When CrMn4Co10Ga5 (R-3m) is calculated with r2SCAN+DMFT at 600 K with a fixed double counting, the relative resistivity variation (assumed scattering rate 1/τ → 0.1/τ) is 6 %, the DMFT power factor in the paramagnetic state at 600 K is 0.2 μW/(cm K²) and the electronic thermal conductivity κe in the paramagnetic state at 600 K from DMFT is 7.4 W m⁻¹ K⁻¹. We ran r2SCAN+DMFT at 600 K with J = 0.3 eV and a fixed double counting on MnFeAl4 (P4/mmm) (j: 0.3, double counting: fixed, bands: r2scan, kelvin: 600) and found that its relative resistivity variation (assumed scattering rate 1/τ → 0.1/τ) is 65 %. We ran r2SCAN+DMFT at 600 K with a fixed double counting on Fe7Ir (Im-3m) and found that its relative resistivity variation (assumed scattering rate 1/τ → 0.1/τ) is 11 %, its DMFT power factor in the paramagnetic state at 600 K is 0.2 μW/(cm K²) and its electronic thermal conductivity κe in the paramagnetic state at 600 K from DMFT is 20.2 W m⁻¹ K⁻¹. When B2 MnNi is calculated with r2SCAN+DMFT at 600 K with a fixed double counting, the relative resistivity variation (assumed scattering rate 1/τ → 0.1/τ) is 18 % and the electronic thermal conductivity κe in the paramagnetic state at 600 K from DMFT is 12.5 W m⁻¹ K⁻¹. We ran r2SCAN+DMFT at 600 K with a fixed double counting on Fe3Al (Fm-3m) and found that its relative resistivity variation (assumed scattering rate 1/τ → 0.1/τ) is 8 %, its DMFT power factor in the paramagnetic state at 600 K is 3.8 μW/(cm K²) and its electronic thermal conductivity κe in the paramagnetic state at 600 K from DMFT is 6.9 W m⁻¹ K⁻¹. We ran r2SCAN+DMFT at 600 K with a fixed double counting on V7Pt (Im-3m) and found that its relative resistivity variation (assumed scattering rate 1/τ → 0.1/τ) is 85 %. We ran r2SCAN+DMFT at 600 K with a fixed double counting on Re7Ni9 (I4/mmm) and found that its relative resistivity variation (assumed scattering rate 1/τ → 0.1/τ) is 83 %. When Heusler Ni2MnSb (Fm-3m) (j: 0.55, double counting: fixed, bands: r2scan, kelvin: 600) is calculated with r2SCAN+DMFT at 600 K with J = 0.55 eV and a fixed double counting, the relative resistivity variation (assumed scattering rate 1/τ → 0.1/τ) is 16 %, the DMFT power factor in the paramagnetic state at 600 K is 2.1 μW/(cm K²) and the electronic thermal conductivity κe in the paramagnetic state at 600 K from DMFT is 11.0 W m⁻¹ K⁻¹.